## antipolar orthorhombic (Pbca) HfO2 with Gd on 6.25% of the cation sites and Nb on 6.25% of the cation sites, stress-free, one quasi-random Hf28Gd2Nb2O64 cell
r2SCAN+rVV10 results
effective coordination number of Gd: 6.8
mean bond length of Gd: 2.288 Å
effective coordination number of Hf: 6.8
mean bond length of Hf: 2.134 Å
effective coordination number of Nb: 6.7
mean bond length of Nb: 2.053 Å

## orthorhombic antipolar ZrO2 (space group No. 61, Pbca) containing gadolinium on 6.25% of its cation sites and charge-balancing oxygen vacancies on 1.56% of its O sites, film constrained in plane to the (111) net of the polar phase, biaxially strained by +1%, own lowest-energy orientation, alloy modeled by one Zr30Gd2O63 SQS
r2SCAN+rVV10 results
effective coordination number of Gd: 6.5
mean bond length of Gd: 2.307 Å
effective coordination number of Zr: 6.7
mean bond length of Zr: 2.154 Å
effective coordination number of O: 3.4
mean bond length of O: 2.158 Å

## Gd-doped m-Hf0.5Zr0.5O2 (P21/c), 6.25 cat% Gd, with 1.56% compensating O vacancies, film constrained in plane to the (001) net of the polar phase, biaxially strained by -3%, own lowest-energy orientation, alloy modeled by one Hf15Zr15Gd2O63 SQS
r2SCAN+rVV10 results
effective coordination number of Gd: 6.7
mean bond length of Gd: 2.263 Å
effective coordination number of Hf: 6.5
mean bond length of Hf: 2.096 Å
effective coordination number of Zr: 6.5
mean bond length of Zr: 2.110 Å

## Gd-doped polar orthorhombic HfO2 (Pca2₁) with Gd on 6.25% of cation sites and charge-compensating vacancies on 1.56% of O sites, (001) film, +1% biaxial strain, one Hf30Gd2O63 SQS
r2SCAN+rVV10 results
effective coordination number of Gd: 6.4
mean bond length of Gd: 2.299 Å
effective coordination number of Hf: 6.6
mean bond length of Hf: 2.136 Å
effective coordination number of O: 3.4
mean bond length of O: 2.141 Å